Calculated properties

| formula | space group | system | theory | frequency below which heat is carried (50%) [cm-1] | frequency below which heat is carried (90%) [cm-1] |
|---|---|---|---|---|---|
| ZrVO4 | P2/c, #13 | at 300 K | r2SCAN+U | 97 | 291 |
| Ca2Pd3O8 | R-3m, #166 | at 300 K | r2SCAN | 81 | 194 |
| LaOBr | P4/nmm, #129 | at 300 K | r2SCAN | 62 | 329 |
| Hf2Si | I4/mcm, #140 | at 300 K | r2SCAN | 87 | 120 |
| Mg2Co3O8 | P63mc | at 300 K | r2SCAN+U | 90 | 207 |
| KAlBr4 | Pnna, #52 | at 300 K | r2SCAN+rVV10 | 23 | 130 |
| orthorhombic Bi2Se3 | Pnma | at 300 K | r2SCAN+rVV10 | 24 | 82 |
| Ca2ZnBiSb | Cmc21 | at 300 K | r2SCAN+rVV10 | 33 | 147 |
| yttrium francisite (YCu3O2(SeO3)2Cl) | - | at 300 K | r2SCAN | 122 | 333 |
| Na2MgGeO4 | Pc, #7 | at 600 K | r2SCAN | 62 | 161 |
| Y3AgGeS7 | P63, #173 | at 300 K | r2SCAN | 47 | 95 |
| perovskite HoScO3 | - | at 300 K | r2SCAN | 58 | 312 |
| LiMn(SO4)(OH) | P21/c, #14 | at 300 K | r2SCAN+U | 55 | 132 |
| NaZnAs | P4/nmm, #129 | at 300 K | r2SCAN | 63 | 152 |
| Mg4MnTe5 | I-4 | at 300 K | r2SCAN+rVV10 | 29 | 65 |
| Na2BeSe2 | Ibam, #72 | at 300 K | r2SCAN | 46 | 146 |
| MnVF4 | P21/c | at 300 K | r2SCAN+U | 76 | 186 |
| Ca3TeO6 | R-3, #148 | at 600 K | r2SCAN | 67 | 150 |
| LaMgCuP2 | P3m1 | at 300 K | r2SCAN | 62 | 197 |
| TaS4 | C2/c, #15 | at 300 K | r2SCAN+rVV10 | 40 | 104 |
| elpasolite Rb2NaAlF6 | Fm-3m, #225 | at 300 K | r2SCAN | 60 | 131 |
| RuP2O7 | P-1, #2 | at 300 K | r2SCAN | 65 | 180 |
| Hf2ZrNi4As4 | Pm, #6 | at 600 K | r2SCAN | 49 | 99 |
| SrVSeO6 | P-31c, #163 | at 600 K | r2SCAN | 69 | 188 |